AgTi in Cmme, on the lattice of MgTi
functional: PBEsol
resistivity at 300 K: 54 μΩ cm

WMo5 in #65
functional: r2SCAN
resistivity at 300 K: 6 μΩ cm

MoVB4 in P6/mmm
functional: PBEsol
resistivity at 300 K: 23 μΩ cm

InZrAg in #194, in the unit cell of MgZrAg
functional: r2SCAN
resistivity at 300 K: 35 μΩ cm

SrCaCuGa in #160
functional: PBEsol
resistivity at 300 K: 35 μΩ cm

CuInSn in P4/nmm
functional: PBEsol
resistivity at 300 K: 10 μΩ cm

BaNiCu2 in #166
functional: r2SCAN
resistivity at 300 K: 12 μΩ cm

Cu3GeS4 in I-42m, on the lattice of Ag3GeS4
functional: PBEsol
resistivity at 300 K: 65 μΩ cm

Mo5Cu in P4/mmm
functional: PBEsol
resistivity at 300 K: 41 μΩ cm

Ag2PtCuAl2 in #5
functional: PBEsol
remark: doubtful: the cells may differ in a second way, such as a distortion that only some of them made, so their differences needn't come from the stated change
resistivity at 300 K: 17 μΩ cm

Ta4ZnGeC2 in #187
functional: r2SCAN
resistivity at 300 K: 63 μΩ cm

V2WSi2 in #127
functional: PBEsol
resistivity at 300 K: 59 μΩ cm

SrRhNiGa2 in #119
functional: PBEsol
resistivity at 300 K: 19 μΩ cm

rock-salt HfN
functional: r2SCAN
resistivity at 300 K: 16 μΩ cm
measured: resistivity = 33 μΩ cm (rock-salt, bulk, approximate)

ScZr2ZnCu2Al3 in #38
functional: r2SCAN
remark: doubtful
resistivity at 300 K: 57 μΩ cm

TiMo3N4 in #187
functional: PBEsol
resistivity at 300 K: 36 μΩ cm

MgZnInSn in #156
functional: PBEsol
resistivity at 300 K: 24 μΩ cm

PtV2Si2 in #127
functional: r2SCAN
resistivity at 300 K: 80 μΩ cm

Hf2WPt in #225
functional: r2SCAN
resistivity at 300 K: 14 μΩ cm

CaAgYZn in P4mm
functional: r2SCAN
resistivity at 300 K: 32 μΩ cm

TaNiAs in #189
functional: PBEsol
resistivity at 300 K: 55 μΩ cm

W3Ag in #71
functional: r2SCAN
resistivity at 300 K: 29 μΩ cm

V3Al in Cmmm
functional: PBEsol
resistivity at 300 K: 36 μΩ cm

Sc3RhAl3Si2 in #189
functional: r2SCAN
resistivity at 300 K: 41 μΩ cm